r2SCAN shifted to the HSE06 gap gives tetragonal palladium(II) sulfide a calculated E_onset − E_g of 0.22 eV, a direct-transition absorption onset at α = 10 × 10⁴ cm⁻¹ of 1.75 eV, a coefficient of direct absorption for 589 nm light of 28 per μm and a limiting efficiency of a 0.5-micrometre-thick solar cell based on the direct absorption spectrum of 22.8 %.
DFT-HSE06 gives CaCrH5 [Pnma] a calculated direct band gap of 1.07 eV.
r2SCAN+U gives PuMn2Sr3O9 [C2/m] a hole effective mass along b of 1.5 m_e.
DFT-r2SCAN predicts that In4CuCa [Cmcm] has an elastic constant C11 of 93.5 GPa, an elastic constant C12 of 31.0 GPa, an elastic constant C13 of 45.3 GPa, an elastic constant C22 of 98.8 GPa, an elastic constant C23 of 31.7 GPa and an elastic constant C33 of 87.6 GPa.
DFT-r2SCAN predicts that NpCa2O5 [Cmcm] has a NN Np–O separation of 1.97 Å and a NN Ca–O separation of 2.27 Å.
DFT-r2SCAN gives PtHfSr [P4/nmm] an E_f of -0.80 eV/atom.
DFT-HSE06 gives Bi2PdIrO8 [P2/m] a maximum absolute local magnetic moment on Ir (atomic-sphere integration) of 0.75 Bohr magnetons and a maximum absolute local magnetic moment on O (atomic-sphere integration) of 0.10 Bohr magnetons.
DFT-r2SCAN gives LaPtIn [P-62m] an ω_p of 3.22 eV, an rms band velocity at the Fermi level of 3.42 ×10⁵ m/s, a ρλ of 18.8 ×10⁻¹⁶ Ω m², a lowest plasma frequency ω_p of 2.86 eV, a maximum plasma frequency of 3.84 eV and a resistivity × MFP along the best axis of 12.8 ×10⁻¹⁶ Ω m².